r²SCAN with HSE06 band edges gives interstitial Ca in Ca3SeS2 [P-3m1] (in the growth that favours it most) (remark: further charges may be stable) a formation energy with Fermi level in mid gap of 2.12 eV.

r²SCAN gives the Sc8CO3N3 (01-12) surface [R-3m] (Sc4O2N2 termination above Sc4CON) a work function of 1.74 eV.

HSE gives silicon at the yttrium position adjacent to a hydrogen interstitial (Si_Y–H_i) in cubic yttrium(III) oxide (remark: Si_Y–H_i(-2) has rearranged away from the named sites; shallow levels aren't counted) a lowest stable charge of -2 e.

r²SCAN with HSE06 band edges gives magnesium at the gallium position (Mg_Ga) in orthorhombic perovskite lanthanum gallium oxide (growth conditions giving the lowest defect formation energy) a formation energy with Fermi level at valence band top (charge +1) of 1.06 eV, a formation energy with Fermi level at valence band top (charge 0) of 1.40 eV and a formation energy with Fermi level at valence band top (charge -1) of 2.06 eV.

r²SCAN predicts that the YZrAs (103) surface [I4/mmm] (a half-occupied layer of Zr termination above As) has an outer atoms move out from slab middle (Zr) of -0.10 Å.

HSE predicts that barium on the scandium site (Ba_Sc) in Ba3Sc4O9 [R-3m] (Wyckoff position 6c at (0, 0, 0.16)) (remark: further charges may be stable) has a transition level above valence band (0/-1) of 1.11 eV and a transition level below conduction band (0/-1) of 3.84 eV.

r²SCAN gives diffusion of interstitial potassium in polar orthorhombic hafnium dioxide [Pca21] (singly positive) a migration barrier (along [1 0 0]) of 1.64 eV, a upper bound on the migration barrier (within the (0 1 0) plane) of 1.75 eV and a upper bound on the migration barrier (in all three dimensions) of 2.47 eV.

HSE predicts that scandium at the magnesium position (Sc_Mg) in magnesite (magnesium carbonate) has a transition level above valence band (-2/-3) of 7.09 eV and a transition level below conduction band (-2/-3) of 0.07 eV.

r²SCAN predicts that dilute fluorine at the carbon position (F_C) in 211 MAX phase chromium aluminium carbide (remark: with a chemical potential of -0.06 eV for the replaced atom) has a heat of solution from its element of -0.77 eV.

r²SCAN+rVV10 predicts that molybdic oxide [Pc] has a layer thickness between outermost nuclei of 6.55 Å, a layer spacing in the crystal of 7.78 Å and a shortest contact between layers of 2.78 Å.

r²SCAN gives a neutral sulfur vacancy (Vac_S) in Nb3VS6 [P6322] (S-rich conditions) a unrelaxed formation energy of 4.09 eV and a change of net moment of 0.1 μB.

r²SCAN+rVV10 with HSE06 band edges predicts that interstitial As in Ga4Sb3As [P-43m] has a unpaired electrons (charge +1) of 0.00, a unpaired electrons (charge 0) of 1 and a unpaired electrons (charge -1) of 0.00.